When Mo3HfS7Te (P3m1) is calculated with rVV10, the lowest optical phonon at the zone centre (negative if imaginary) is 15.49 cm⁻¹. When Nb3Co2In3 (P-62m) is calculated with DFT (PBEsol), the lowest optical phonon at the zone centre (negative if imaginary) is 94.75 cm⁻¹. When CsSbS2 (R3m) is calculated with MACE-MPA-0 (machine-learned potential), the lowest optical phonon at the zone centre (negative if imaginary) is -26.34 cm⁻¹. We ran DFT (r2SCAN) on LaYAgZn intermetallic (F-43m) and found that its lowest optical phonon at the zone centre (negative if imaginary) is 73.49 cm⁻¹. We ran HSE06+D3 on the strontium cadmium chloride Sr2CdCl6 (P-31m) (at a pressure of 1.5 GPa) and found that its lowest optical phonon at the zone centre (negative if imaginary) is -40.03 cm⁻¹. We ran DFT (PBEsol) on the aluminum vanadium oxide AlVO4 (F-43m) (-1% biaxial strain parallel to (001)) and found that its lowest optical phonon at the zone centre (negative if imaginary) is -44.29 cm⁻¹. When WRu2Ir (Cmcm) is calculated with MACE-MPA-0 (machine-learned potential), the lowest optical phonon at the zone centre (negative if imaginary) is 100.1 cm⁻¹. When the nickel tin antimonide NiSnSb (Pmn21) is calculated with SevenNet-l3i5 (machine-learned potential) (remark: doubtful: it relaxed to a cell whose proportions differ from the given one's by over 8%), the lowest optical phonon at the zone centre (negative if imaginary) is 57.34 cm⁻¹. When the scandium indium aluminum nitride ScInAl2N4 (P2/m) (at a pressure of 6 GPa) is calculated with DFT (r2SCAN), the lowest optical phonon at the zone centre (negative if imaginary) is 166.2 cm⁻¹, the mean lattice thermal conductivity at 300 K is 18.75 W/(m K) and the mean lattice thermal conductivity at 300 K with a single isotope of each element is 18.77 W/(m K). We ran PET-MAD-S 1.6 (machine-learned potential) on PdIn2 intermetallic (R-3m) and found that its lowest optical phonon at the zone centre (negative if imaginary) is 71.67 cm⁻¹. We ran CHGNet 0.3.0 (machine-learned potential) on the lithium ruthenium fluoride LiRuF6 (P312) (+3% biaxial strain parallel to (11-20)) and found that its lowest optical phonon at the zone centre (negative if imaginary) is 77.90 cm⁻¹. We ran DFT (r2SCAN) on Mg3Cd3Se5Te (P3m1) (ε_[0001] = -0.8%, uniaxial) and found that its lowest optical phonon at the zone centre (negative if imaginary) is 22.05 cm⁻¹. We ran r²SCAN+D3(BJ) on SiO2 (P-3m1) and found that its lowest optical phonon at the zone centre (negative if imaginary) is 568.4 cm⁻¹. When AuMg2GaO4 (I-42m) is calculated with DFT (PBEsol), the lowest optical phonon at the zone centre (negative if imaginary) is -57.97 cm⁻¹. We ran GFN1-xTB (tight binding) on the copper germanide Cu7Ge (Fm-3m) and found that its lowest optical phonon at the zone centre (negative if imaginary) is 57.30 cm⁻¹. When Mg4TeSe3 (Pm-3m) is calculated with HISS, the lowest optical phonon at the zone centre (negative if imaginary) is 62.32 cm⁻¹. We ran DFT (PBEsol) on ScAgCuGa intermetallic (F-43m) and found that its lowest optical phonon at the zone centre (negative if imaginary) is 107.9 cm⁻¹. When Ca2ScC3 (Immm) is calculated with MACE-MPA-0 (machine-learned potential), the lowest optical phonon at the zone centre (negative if imaginary) is 93.81 cm⁻¹. We ran DFT (PBEsol) on Zr4CN3 (P-3m1) and found that its lowest optical phonon at the zone centre (negative if imaginary) is 115.0 cm⁻¹, its resistivity from phonons at 300 K (in the basal plane) is 29.71 μΩ cm, its resistivity from phonons at 300 K (along c) is 11.12 μΩ cm, its electron-phonon coupling constant λ is 0.391 and its electrons' mean free path at 300 K is 8.211 nm. When Sc2ZnGa (Fm-3m) is calculated with MACE-MPA-0 (machine-learned potential), the lowest optical phonon at the zone centre (negative if imaginary) is 107.4 cm⁻¹. We ran DFT (r2SCAN) on Cd3S2Te (Imm2) and found that its lowest optical phonon at the zone centre (negative if imaginary) is 41.07 cm⁻¹, its mean lattice thermal conductivity at 300 K is 5.331 W/(m K) and its mean lattice thermal conductivity at 300 K with a single isotope of each element is 5.450 W/(m K). When Au3AsTe4 (I-42m) (+1.5% biaxial strain in the (001) plane) is calculated with PET-OMAD-S (machine-learned potential), the lowest optical phonon at the zone centre (negative if imaginary) is 14.13 cm⁻¹. We ran DFT (PBEsol) on Sc6SbAs2Se3 (C2/m) and found that its lowest optical phonon at the zone centre (negative if imaginary) is 71.88 cm⁻¹. We ran MACE-MPA-0 (machine-learned potential) on the scandium gallium phosphide Sc2GaP (Cmcm) (biaxially strained by +1% in the (001) plane, cell otherwise fixed) and found that its lowest optical phonon at the zone centre (negative if imaginary) is 80.28 cm⁻¹. When SnSeTe (P-3m1) (-3% biaxial strain parallel to (0001)) is calculated with DFT-LDA (remark: doubtful: it relaxed to a cell whose proportions differ from the given one's by over 8%), the lowest optical phonon at the zone centre (negative if imaginary) is 23.94 cm⁻¹. When Ga4PAs2Sb (I-4) is calculated with GFN1-xTB (tight binding), the lowest optical phonon at the zone centre (negative if imaginary) is 55.38 cm⁻¹. When PtCo2 intermetallic (Cmcm) is calculated with DFT (PBEsol), the lowest optical phonon at the zone centre (negative if imaginary) is 98.42 cm⁻¹. We ran PET-OMat-S (machine-learned potential) on BaSrAl4 (Imm2) and found that its lowest optical phonon at the zone centre (negative if imaginary) is 79.63 cm⁻¹. When the magnesium cadmium mercury selenide MgCd2HgSe4 (I-42m) is calculated with PET-MAD-S 1.6 (machine-learned potential), the lowest optical phonon at the zone centre (negative if imaginary) is 34.24 cm⁻¹. We ran DFT (PBEsol) on the lanthanum niobium oxide LaNbO4 (P2/c) and found that its lowest optical phonon at the zone centre (negative if imaginary) is 111.1 cm⁻¹, its mean electronic relative permittivity is 5.006 and its long-wavelength refractive index (mean over directions) is 2.237. In experiments on LaNbO4 (fergusonite, C2/c), the refractive index is 2.094 (single crystal, middle principal value). When the aluminum yttrium oxide AlYO3 (P21/m) is calculated with hybrid DFT (HSE06), the lowest optical phonon at the zone centre (negative if imaginary) is -293.6 cm⁻¹. We ran DFT (PBEsol) on V6RuMo intermetallic (P4/mmm) and found that its lowest optical phonon at the zone centre (negative if imaginary) is 153.3 cm⁻¹, its resistivity from phonons at 300 K (in the basal plane) is 9.736 μΩ cm, its resistivity from phonons at 300 K (along c) is 9.512 μΩ cm, its electron-phonon coupling constant λ is 0.366 and its electrons' mean free path at 300 K is 7.187 nm.